Task: estimate the r2SCAN+rVV10 result for CsGeBr3 [Pmc21].
Answer: calculated Kane energy parameter of the lowest vertical band-to-band transition 4.37 eV and calculated absorption onset offset E_onset − Eg 0.13 eV

Task: estimate the r2SCAN+rVV10 result for Y2AsO4N3 [P-1].
Answer: minimum optical vibrational frequency 53 cm⁻¹, maximum zone-center phonon frequency with LO-TO splitting 2279 cm⁻¹, combined spectral width of the hyperbolic regions 572 cm⁻¹ and ω_min of the polar optical modes 80 cm⁻¹

Task: estimate the r2SCAN+rVV10 result for CuCsF4 [C2/c].
Answer: volume per atom 16.1 Å3/atom

Task: estimate the r2SCAN result for Nb2NaRbO6 [R3].
Answer: high-frequency dielectric constant ε∞ 4.88

Q: What does r2SCAN+rVV10 give for LiBTe2 [I-42d]?
A: The magnetic moment is 0.00 μB/atom.

Q: What does r2SCAN+rVV10 give for Tl-1212 Cu2CaSr2TlO7?
A: The heat of formation is -1.94 eV atom⁻¹.

Q: What does PBEsol give for NaSrHg2Pb2 [P-6m2]?
A: The resistivity ρ at 300 K is 41.4 μΩ·cm.

Q: What does a fit to the RPA's screening (on r2SCAN's bands) give for NaCs2AsBr6 [Fm-3m]?
A: The screening wavenumber is 1.16 Å⁻¹.